Computed values

BiSb$_3$ in R3m, No. 160, germanium substituting for antimony (Ge$_{Sb}$) (next to 6 Sb), 1 in 21; PBEsol; density of states within about 0.4 eV of the Fermi level 0.239 states/eV per atom
ordered Ta$_{0.5}$Nb$_{0.5}$C in P$\bar{6}$m2, No. 187, neutral niobium vacancy (V$_{Nb}$), 32-atom cell; LDA; density of states within about 0.4 eV of the Fermi level 0.342 states/eV per atom
ordered Al$_{0.75}$In$_{0.25}$ in R$\bar{3}$m, No. 166, neutral antisite indium on the aluminum sublattice (In$_{Al}$), under -1.5% of biaxial strain in the (111) plane, 36-atom cell; PBE; density of states within about 0.4 eV of the Fermi level 0.442 states/eV per atom
BaTaO$_3$ in Pm$\bar{3}$m, No. 221; PBE; density of states within about 0.4 eV of the Fermi level 0.241 states/eV per atom; shear modulus (Hill average) 92.84 GPa; Young's modulus (Hill average) 237.1 GPa; elastic constant C11 337.5 GPa; elastic constant C12 96.64 GPa; elastic constant C44 77.94 GPa
WC-type niobium nitride, carbon substituting for nitrogen (C$_{N}$), 1 in 18; PBEsol (remark: doubtful); density of states within about 0.4 eV of the Fermi level 0.189 states/eV per atom
Ca$_4$In$_2$N in I4$_1$/amd, No. 141, carbon substituting for nitrogen (C$_{N}$), 1 in 4; PBEsol; density of states within about 0.4 eV of the Fermi level 0.414 states/eV per atom
B20 nickel monosilicide, gallium substituting for silicon (Ga$_{Si}$), 1 in 16; r²SCAN (remark: doubtful: the average over energy may be far from the value at the Fermi level itself, and can even change the other way); density of states within about 0.4 eV of the Fermi level 0.332 states/eV per atom
PdAu in R-3m; PBEsol (remark: doubtful); density of states within about 0.4 eV of the Fermi level 0.656 states/eV per atom
fluorite-type cobalt disilicide, copper substituting for cobalt (Cu$_{Co}$), 1 in 8; vdW-DF-cx; density of states within about 0.4 eV of the Fermi level 0.285 states/eV per atom
SrPt$_2$ in Fd$\bar{3}$m, No. 227, gold substituting for platinum (Au$_{Pt}$), 1 in 16; PBE; density of states within about 0.4 eV of the Fermi level 0.572 states/eV per atom
Be$_2$Ta in Fd$\bar{3}$m, No. 227, molybdenum substituting for tantalum (Mo$_{Ta}$), 1 in 8; r²SCAN; density of states within about 0.4 eV of the Fermi level 0.530 states/eV per atom
TaNbVN$_3$ in P3m1, No. 156; PBEsol; density of states within about 0.4 eV of the Fermi level 0.148 states/eV per atom
geversite (platinum diantimonide), cobalt substituting for platinum (Co$_{Pt}$), 1 in 8; r²SCAN; density of states within about 0.4 eV of the Fermi level 0.266 states/eV per atom
WMoTe4 in P21/m, Sb substituting for Te (site 4 of 4), 6.25% Sb; PBE+D3(BJ); density of states within about 0.4 eV of the Fermi level 0.324 states/eV per atom
TaW3S8 in Pmm2; r2SCAN+D3(BJ); density of states within about 0.4 eV of the Fermi level 0.200 states/eV per atom
HfMoN$_2$ in P$\bar{6}$m2, No. 187; PBEsol; density of states within about 0.4 eV of the Fermi level 0.285 states/eV per atom
D022 NbAl3 in I4/mmm, Pb substituting for Al (site 2 of 2), 1 in 27; revTPSS (remark: doubtful: the average over energy may be far from the value at the Fermi level itself, and can even change the other way); density of states within about 0.4 eV of the Fermi level 0.165 states/eV per atom
ordered In$_{0.5}$Ga$_{0.5}$As$_{0.5}$Sb$_{0.5}$ in R3m, No. 160; LDA; density of states within about 0.4 eV of the Fermi level 0.116 states/eV per atom
nickel trialuminide in R$\bar{3}$m, No. 166; PBE; density of states within about 0.4 eV of the Fermi level 0.348 states/eV per atom
ordered PtS$_{0.5}$Se$_{0.75}$Te$_{0.75}$ in P3m1, No. 156; PBE+D3(BJ) (remark: doubtful: it relaxed to a cell whose proportions differ from the given one's by over 8%); density of states within about 0.4 eV of the Fermi level 0.321 states/eV per atom
RuCoAl$_2$ in Fm$\bar{3}$m, No. 225, molybdenum substituting for ruthenium (Mo$_{Ru}$), 1 in 8; PBEsol; density of states within about 0.4 eV of the Fermi level 0.531 states/eV per atom; spin polarisation near the Fermi level -8.56 %; net spin moment of the cell 2.601 μB; largest spin moment on one atom 1.017 μB
HfZrNbN$_3$ in Imm2, No. 44, tantalum substituting for niobium (Ta$_{Nb}$), 11.1% Ta; r²SCAN; density of states within about 0.4 eV of the Fermi level 0.312 states/eV per atom
TaMo$_3$S$_8$ in P$\bar{6}$m2, No. 187; GFN1-xTB (tight binding); density of states within about 0.4 eV of the Fermi level 0.193 states/eV per atom
TaMoCo3Ni3 in Amm2, neutral Co-on-Mo antisite, 32-atom cell; PBEsol; density of states within about 0.4 eV of the Fermi level 0.854 states/eV per atom; spin polarisation near the Fermi level -18.19 %; net spin moment of the cell 6.566 μB; largest spin moment on one atom 1.876 μB